According to hybrid DFT (HSE06), AgTeO3 [P21/m] has a lowest zone-centre optic mode frequency (negative when imaginary) of 23.67 1/cm.
At the optB86b-vdW level, AlCuNiTi [F-43m, no. 216] shows a lowest zone-centre optic mode frequency (negative when imaginary) of 134.4 1/cm.
At the DFT (PBEsol) level, Mg3S3Se2Zn2 [R3m, no. 160] (uniaxial ε_[1-100] = -2.25%, ε⊥ = 0) shows a lowest zone-centre optic mode frequency (negative when imaginary) of 30.37 1/cm, a relative permittivity εr (electronic contribution, averaged over directions) of 5.265 and a polarization-averaged long-wavelength refractive index of 2.295.
At the SevenNet-l3i5 (machine-learned potential) level, BaO8Sb2Zr [P-3m1, no. 164] (cell parameters taken from BaZrP2O8) shows a lowest zone-centre optic mode frequency (negative when imaginary) of -212.6 1/cm.
According to DFT (PBEsol), As3B5N2 [Imm2, no. 44] has a lowest zone-centre optic mode frequency (negative when imaginary) of 144.0 1/cm.
According to SevenNet-0+D3(BJ) (machine-learned potential), InS [R-3m, no. 166] (+1.5% shear deformation between [11-20] and [0001]) has a lowest zone-centre optic mode frequency (negative when imaginary) of 36.82 1/cm.
According to MACE-MPA-0 (machine-learned potential), Nb6Ga2C [P4/mmm] has a lowest zone-centre optic mode frequency (negative when imaginary) of 66.67 1/cm.
At the DFT (PBEsol) level, FH4N [P-43m, no. 215] (+4.5% shear deformation between [110] and [001]) shows a lowest zone-centre optic mode frequency (negative when imaginary) of 218.4 1/cm.
At the DFT (PBEsol) level, Ba2CoAuN [P4/mmm] (at 3 GPa) shows a lowest zone-centre optic mode frequency (negative when imaginary) of 24.57 1/cm.
At the DFT (PBEsol) level, O5Ta2 [Pmmn, no. 59] ([010] axis strained uniaxially by -1.5%) shows a lowest zone-centre optic mode frequency (negative when imaginary) of 23.64 1/cm, an isotropic average of the lattice thermal conductivity tensor at 300 K of 10.89 W/(m·K) and a κl,avg (300 K, no isotope scattering) of 10.90 W/(m·K). In the lab, O5Ta2 (phase not stated) shows a thermal conductivity of 0.2 W/(m K) (thin film coating, photothermal displacement).
At the DFT (PBEsol) level, C5Si2Ta2Ti [P3m1, no. 156] (biaxial ε∥ = -1.5%, (11-20) plane) shows a lowest zone-centre optic mode frequency (negative when imaginary) of 48.43 1/cm.
According to DFT (r2SCAN), B19 MoRh [Pmma] has a lowest zone-centre optic mode frequency (negative when imaginary) of 42.08 1/cm.
According to DFT (PBEsol), Cs3Li2P2Rb [Pm, no. 6] ([100] axis strained uniaxially by +3%) has a lowest zone-centre optic mode frequency (negative when imaginary) of 38.30 1/cm.
At the EAM (force field) level, TiCu3 [Pmmn] shows a lowest zone-centre optic mode frequency (negative when imaginary) of 71.67 1/cm.
According to MACE-MPA-0+D3(BJ) (machine-learned potential), BaS2 [Immm, no. 71] (biaxial ε∥ = +2.4%, (010) plane) has a lowest zone-centre optic mode frequency (negative when imaginary) of 67.28 1/cm.
According to DFT (r2SCAN), Cr5Ta [P6/mmm, no. 191] has a lowest zone-centre optic mode frequency (negative when imaginary) of 89.14 1/cm.
At the DFT (LDA) level, ω-Ti shows a lowest zone-centre optic mode frequency (negative when imaginary) of 134.0 1/cm.
According to DFT (r2SCAN), Al2CO [R-3m, no. 166] (ε_biax = +3% in the (11-20) plane, all other strains zero) has a lowest zone-centre optic mode frequency (negative when imaginary) of 135.2 1/cm.
At the MACE-MPA-0 (machine-learned potential) level, Ge2Ni2PdRh [P4mm, no. 99] shows a lowest zone-centre optic mode frequency (negative when imaginary) of 93.00 1/cm.
According to PET-MAD-S 1.6 (machine-learned potential), GaI3Na2 [Immm, no. 71] has a lowest zone-centre optic mode frequency (negative when imaginary) of 26.66 1/cm.
According to DFT (r2SCAN), Ge2NiRuSr [I-4m2, no. 119] (biaxial ε∥ = +3%, (001) plane) has a lowest zone-centre optic mode frequency (negative when imaginary) of 124.2 1/cm.
At the DFT (PBEsol) level, Ni4RhTa [F-43m, no. 216] (biaxial ε∥ = -1.5%, (001) plane) shows a lowest zone-centre optic mode frequency (negative when imaginary) of 111.5 1/cm.
At the DFT (PBEsol) level, As2Mo [P6_3/mmc, no. 194] (cell parameters taken from CrAs2) shows a lowest zone-centre optic mode frequency (negative when imaginary) of 43.23 1/cm.
According to DFT (PBEsol), Al2O6Sr3 [I4/mmm, no. 139] (biaxial ε∥ = -0.8%, (001) plane) has a lowest zone-centre optic mode frequency (negative when imaginary) of 100.1 1/cm, an isotropic average of the lattice thermal conductivity tensor at 300 K of 8.687 W/(m·K), a basal-plane (⊥ c) lattice thermal conductivity at T = 300 K of 9.956 W/(m·K), a κph ∥ c at 300 K of 6.149 W/(m·K) and a κl,avg (300 K, no isotope scattering) of 8.716 W/(m·K).
According to MACE-MPA-0 (machine-learned potential), AsCuNa2S4 [I-42m, no. 121] has a lowest zone-centre optic mode frequency (negative when imaginary) of 75.50 1/cm.
According to r²SCAN+D3(BJ), C5N4 [R3c, no. 161] (under 1.5 GPa) has a lowest zone-centre optic mode frequency (negative when imaginary) of 71.64 1/cm.
According to DFT (PBEsol), Cu2HgSe2Te2Zr [Fmm2, no. 42] (biaxial ε∥ = +1%, (100) plane) has a lowest zone-centre optic mode frequency (negative when imaginary) of 22.39 1/cm.
According to DFT (PBEsol), F2KMg2NaO10Sn4 [C2/m, no. 12] has a lowest zone-centre optic mode frequency (negative when imaginary) of 34.23 1/cm, a relative permittivity εr (electronic contribution, averaged over directions) of 3.137 and a polarization-averaged long-wavelength refractive index of 1.771.
At the DFT (PBEsol) level, CuSi2P3 [Imm2] (-3% biaxial strain in the (100) plane) shows a lowest zone-centre optic mode frequency (negative when imaginary) of 79.40 1/cm, an isotropic average of the lattice thermal conductivity tensor at 300 K of 24.65 W/(m·K) and a κl,avg (300 K, no isotope scattering) of 25.11 W/(m·K).
At the DFT (PBEsol) level, Li2CN2 [I4/mmm] shows a lowest zone-centre optic mode frequency (negative when imaginary) of 282.7 1/cm, an isotropic average of the lattice thermal conductivity tensor at 300 K of 14.64 W/(m·K), a basal-plane (⊥ c) lattice thermal conductivity at T = 300 K of 15.43 W/(m·K), a κph ∥ c at 300 K of 13.06 W/(m·K) and a κl,avg (300 K, no isotope scattering) of 14.91 W/(m·K).
At the DFT (r2SCAN) level, CeRbS2 [R-3m, no. 166] shows a lowest zone-centre optic mode frequency (negative when imaginary) of 69.79 1/cm.
At the MACE-MPA-0 (machine-learned potential) level, Ir3SnV2 [P4/mmm, no. 123] shows a lowest zone-centre optic mode frequency (negative when imaginary) of 25.54 1/cm.